Simulation summary

Task: estimate the r²SCAN result for SrNi5Ge2 (Immm).
Answer: quadrupole coupling size (Ge) 24.1 MHz and highest NQR line (Ge) 3.97 MHz

Task: estimate the r²SCAN result for ScTaPt6 (P4/mmm).
Answer: quadrupole coupling size (Ta) 142 MHz and highest NQR line (Ta) 30.5 MHz

Task: estimate the r2SCAN+rVV10 result for RbK2AlSb2 (Ibam).
Answer: quadrupole coupling size (K) 3.55 MHz, highest NQR line (K) 1.86 MHz, field gradient Vzz (Al) 0.173 ×10²¹ V/m², field gradient's asymmetry (Al) 0.95, quadrupole coupling size (Al) 0.615 MHz and highest NQR line (Al) 0.164 MHz

Q: What does r2SCAN+rVV10 give for V2O4(SO4) (Pnma)?
A: The quadrupole coupling size (S) is 13.5 MHz and the highest NQR line (S) is 6.87 MHz.

Task: estimate the r2SCAN+rVV10 result for Cs3Na2InI6 (C2/m).
Answer: quadrupole coupling size (In) 32.0 MHz and highest NQR line (In) 5.30 MHz

Task: estimate the r2SCAN+rVV10 result for CuSbTe3 (P21/m).
Answer: quadrupole coupling size (Sb) 153 MHz and highest NQR line (Sb) 43.9 MHz

Q: What does r2SCAN+U give for GaAl2VO6 (R3)?
A: The quadrupole coupling size (V) is 11.9 MHz and the highest NQR line (V) is 2.56 MHz.

Task: estimate the r²SCAN result for CaCuSeF (P4/nmm).
Answer: quadrupole coupling size (Cu) 2.59 MHz, highest NQR line (Cu) 1.30 MHz, field gradient Vzz (Se) 3.31 ×10²¹ V/m², field gradient's asymmetry (Se) 0.00, field gradient Vzz (F) 0.66 ×10²¹ V/m² and field gradient's asymmetry (F) 0.00

Task: estimate the r²SCAN result for Rb2ZrO3 (Cmcm).
Answer: quadrupole coupling size (Zr) 25.7 MHz and highest NQR line (Zr) 6.96 MHz

Q: What does r²SCAN give for W2FeB2 (P4/mbm)?
A: The quadrupole coupling size (B) is 0.349 MHz and the highest NQR line (B) is 0.175 MHz.

Task: estimate the r²SCAN result for CuCoZrS4 (Imma).
Answer: quadrupole coupling size (Co) 13.3 MHz, highest NQR line (Co) 2.84 MHz, field gradient Vzz (Zr) 3.63 ×10²¹ V/m², field gradient's asymmetry (Zr) 0.26, quadrupole coupling size (Zr) 15.5 MHz and highest NQR line (Zr) 4.58 MHz

Task: estimate the r2SCAN+rVV10 result for VSbSe4 (C2/m).
Answer: quadrupole coupling size (Sb) 28.7 MHz and highest NQR line (Sb) 7.65 MHz

Task: estimate the r²SCAN result for MgNi2Cu3 (P6/mmm).
Answer: quadrupole coupling size (Ni) 1.62 MHz, highest NQR line (Ni) 0.810 MHz, field gradient Vzz (Cu) 3.82 ×10²¹ V/m², field gradient's asymmetry (Cu) 0.83, quadrupole coupling size (Cu) 20.3 MHz and highest NQR line (Cu) 11.3 MHz

Task: estimate the r²SCAN result for Cs2KAl3F12 (R-3m).
Answer: quadrupole coupling size (K) 1.34 MHz, highest NQR line (K) 0.668 MHz, field gradient Vzz (Al) -3.04 ×10²¹ V/m², field gradient's asymmetry (Al) 0.07, quadrupole coupling size (Al) 10.8 MHz and highest NQR line (Al) 3.23 MHz

Task: estimate the r2SCAN+rVV10 result for SrCaCdBiAs (Cmc21).
Answer: quadrupole coupling size (Ca) 1.36 MHz, highest NQR line (Ca) 0.285 MHz, field gradient Vzz (Cd) 5.88 ×10²¹ V/m², field gradient's asymmetry (Cd) 0.25, field gradient Vzz (Bi) -38.2 ×10²¹ V/m² and field gradient's asymmetry (Bi) 0.27

Task: estimate the r²SCAN result for Zr3PdPt2InAl2 (Amm2).
Answer: quadrupole coupling size (In) 99.3 MHz, highest NQR line (In) 15.3 MHz, field gradient Vzz (Al) 0.66 ×10²¹ V/m², field gradient's asymmetry (Al) 0.86, quadrupole coupling size (Al) 2.33 MHz and highest NQR line (Al) 0.631 MHz

Task: estimate the r²SCAN result for SrRuSn3 (I4mm).
Answer: quadrupole coupling size (Ru) 33.8 MHz and highest NQR line (Ru) 10.1 MHz

Q: What does r2SCAN+rVV10 give for Na2BaAg2Sb2 (R-3m)?
A: The quadrupole coupling size (Sb) is 132 MHz and the highest NQR line (Sb) is 39.5 MHz.

Task: estimate the r2SCAN+rVV10 result for Na2LiTaS4 (P-42m).
Answer: quadrupole coupling size (Li) 0.039 MHz, highest NQR line (Li) 0.019 MHz, field gradient Vzz (Ta) -4.49 ×10²¹ V/m², field gradient's asymmetry (Ta) 0.00, quadrupole coupling size (Ta) 345 MHz and highest NQR line (Ta) 73.8 MHz

Task: estimate the r2SCAN+rVV10 result for Sr2PtSbN (P4/mmm).
Answer: quadrupole coupling size (Sb) 433 MHz, highest NQR line (Sb) 130 MHz, field gradient Vzz (N) -2.48 ×10²¹ V/m², field gradient's asymmetry (N) 0.00, quadrupole coupling size (N) 1.23 MHz and highest NQR line (N) 0.919 MHz

Task: estimate the r2SCAN+rVV10 result for C6H12ClNO2 (P21).
Answer: quadrupole coupling size (Cl) 4.71 MHz and highest NQR line (Cl) 2.51 MHz

Task: estimate the r²SCAN result for MgInSn (P2/m).
Answer: quadrupole coupling size (In) 62.9 MHz, highest NQR line (In) 10.1 MHz, field gradient Vzz (Sn) 3.78 ×10²¹ V/m² and field gradient's asymmetry (Sn) 0.67

Task: estimate the r2SCAN+rVV10 result for C12H32Br2CuO10 (P-1).
Answer: quadrupole coupling size (Br) 212 MHz and highest NQR line (Br) 108 MHz

Task: estimate the r²SCAN result for ScNb2Ga4 (I4/mmm).
Answer: quadrupole coupling size (Nb) 73.7 MHz, highest NQR line (Nb) 12.3 MHz, field gradient Vzz (Ga) -9.43 ×10²¹ V/m², field gradient's asymmetry (Ga) 0.07, quadrupole coupling size (Ga) 39.0 MHz and highest NQR line (Ga) 19.5 MHz